hydroxylated α-cristobalite SiO2(101) (single silanols, 4.9 OH/nm²), band of the Hf-O stretch of OH bonded to Hf (one mode per cell) at the reacting site after the step O-Hf(NEtMe)(OH)2* + H2O → O-Hf(OH)3* + HNEtMe (earlier: Hf(NEtMe)4 binds at O-H and loses NEtMe as HNEtMe, then H2O replaces the grafted group's NEtMe with OH, releasing HNEtMe (twice)), computational cell 1.6 nm² in area by rev-vdW-DF2 (remark: not checked against measurements; the product may have lower forms) => infrared intensity (per cell, field normal to the surface) 88 km/mol